crystal, space group, case, method, remark, top zone-centre optical mode [1/cm]
Ca4NPTe, "Cmcm, #63", on the lattice of Ca4NAsTe, DFT-PBEsol, without LO-TO splitting, 487